Simulation summary

formula, symmetry, system, functional, remark, formation energy ΔE_f with the Fermi level at the center of the bandgap [eV]
α-CaSiN2, -, "nitrogen vacancy, 8c site at fractional coordinates (0.2, 0.57, 0.41), growth optimized for forming this defect", r²SCAN with HSE06 band edges, further charges may be stable, 1.81
monoclinic CaV2O6, "C2/m, monoclinic", "hydrogen interstitial, under the most favorable growth conditions for the defect", r²SCAN with HSE06 band edges, -, -0.29
β-Zn2P2O7, "C2/m, monoclinic", "hydrogen interstitial, under the most favorable growth conditions for the defect", r²SCAN with HSE06 band edges, -, 0.84
trigonal AlSiO3, "P-31m, trigonal", "aluminum vacancy, under the most favorable growth conditions for the defect", r²SCAN with HSE06 band edges, -, 4.75
orthorhombic Ba2ZnBi2, "Ibam, orthorhombic", "interstitial bismuth, under the most favorable growth conditions for the defect", r²SCAN+rVV10 with HSE06 band edges, -, 1.69
cubic Cd3BeSe4, "P-43m, cubic", "vanadium at the cadmium position, under the most favorable growth conditions for the defect", r²SCAN+rVV10 with HSE06 band edges, -, 0.79
rhombohedral Sc3In3ZrSe8, "R-3m, rhombohedral", "scandium antisite on the indium site, under the most favorable growth conditions for the defect", r²SCAN+rVV10 with HSE06 band edges, further charges may be stable, 2.15
β-NaFeO2-type ZnGeN2, -, "aluminum at the zinc position, reservoirs: phases into which the host would decompose", r²SCAN with HSE06 band edges, -, -0.10
C15H10Cl2O, P-1, "H vacancy, site 2i at 0.39 0.85 0.26, in equilibrium with the phases into which the crystal would decompose", r²SCAN+rVV10 with HSE06 band edges, further charges may be stable, 2.37
calcite-type MgCO3, -, "hydrogen interstitial, under the most favorable growth conditions for the defect", r²SCAN with HSE06 band edges, -, 2.18
monoclinic AgZnInSe3, "Cm, monoclinic", "hydrogen interstitial, under the most favorable growth conditions for the defect", r²SCAN+rVV10 with HSE06 band edges, -, 1.29
SiO2, I-42d, "C on O's site, in the growth that favours it most", r²SCAN with HSE06 band edges, -, 3.95